With r2SCAN, we obtain for the (0 1 0) face of α-divanadium pentoxide (#59) (slab thickness = 17.5 Å) an electron affinity of 5.7 eV. In the lab, V2O5 (Pmmn) shows an electron affinity of 6.46 eV.
Calculations on the (1 0 0) face of rutile-type zirconium(IV) oxide (slab thickness = 7.4 Å) with PBEsol yield an electron affinity of 3.8 eV. When ZrO2 (phase not stated) is measured, the electron affinity is 2.07 eV.
Calculations on the (1 1 0) face of beta-cristobalite silicon(IV) oxide (#122) (slab thickness = 7.1 Å) with r2SCAN yield an electron affinity of 4.3 eV. In the lab, SiO2 (amorphous) shows an electron affinity of 0.9 eV (300 K, approximate).
With revPBE+D3(BJ), we obtain for the (11-20) face of KHgSb (potassium mercury antimonide) (#194) (slab thickness = 9.6 Å) an electron affinity of 3.0 eV.
Calculations on a sheet of alpha-plumbous oxide (1 ML) with PBE0@PBE yield an electron affinity of 1.5 eV.
Calculations on a (110) film of InSb (about 9 Å thick, with As for the outermost Sb) with PBEsol yield an electron affinity of 4.2 eV.
With LDA, we obtain for the (1 1 0) face of B3 zinc monoxide (slab thickness = 9.7 Å) an electron affinity of 5.1 eV. In experiments on ZnO (wurtzite, P63mc), the electron affinity is 4.35 eV.
With LDA, we obtain for a sheet of BN (boron nitride) (#187) (3-layer) an electron affinity of 1.8 eV. When BN (cubic, F-43m) is measured, the electron affinity is -0.3 eV.
With r2SCAN, we obtain for the (11-20) face of ordered InAs0.5Sb0.5 (#156) (slab thickness = 8.9 Å) an electron affinity of 3.8 eV.
With PBE, we obtain for the (11-20) face of ordered Sc0.75In0.25N (#166) (slab thickness = 6.5 Å) an electron affinity of 3.0 eV.
With PBEsol, we obtain for the (1 1 0) face of BPC2 (#17) (slab thickness = 8.6 Å) an electron affinity of 4.7 eV.
Calculations on the (110) surface of cubic K2SiF6 (Fm-3m) (8.6 Å film) with PBE yield an electron affinity of 1.5 eV.
With PBE+D3(BJ), we obtain for a (110) film of InAs (about 9 Å thick, with Sb for the outermost As) an electron affinity of 3.8 eV.
With PBE, we obtain for the (010) surface of SnGeSiN4 (P21/m) (4.7 Å film) an electron affinity of 5.7 eV.
With PBE, we obtain for the (11-20) surface of layered hexagonal AlN (P63/mmc) (8.3 Å film) an electron affinity of 2.8 eV. Experiment gives AlN (P63mc) an electron affinity of 1.9 eV.
Calculations on the (10-10) surface of 2H-SiC (P63mc) (13.3 Å film, hydrogen-capped) with PBEsol yield an electron affinity of 2.5 eV.
With PW91, we obtain for a sheet of ordered Hf0.8Zr0.2S2 an electron affinity of 5.2 eV.
Calculations on the (1 1 0) face of CuBS2 (#122) (slab thickness = 5.3 Å) with LDA yield an electron affinity of 4.6 eV.
With PBEsol, we obtain for the (10-11) face of B6As (boron subarsenide) (#166) (slab thickness = 9.7 Å) an electron affinity of 5.3 eV.
With PBE, we obtain for a sheet of ordered Mo0.5W0.5S2 an electron affinity of 4.0 eV.
With PW91, we obtain for the (0 0 1) face of tetragonal barium dioxide (slab thickness = 13.8 Å) an electron affinity of 1.7 eV.
With PBE, we obtain for the (110) surface of chalcopyrite CdGeP2 (I-42d) (4.0 Å film) an electron affinity of 4.4 eV. Measurements on CdGeP2 (chalcopyrite, I-42d) find an electron affinity of 3.98 eV.
With LDA, we obtain for a sheet of ordered Sn0.5Ge0.5Se0.75S0.25 (remark: doubtful) an electron affinity of 4.1 eV.
Calculations on the (1 0 0) face of Sc2InN3 (scandium indium nitride) (#12) (slab thickness = 14.4 Å) with PBEsol yield an electron affinity of 3.8 eV.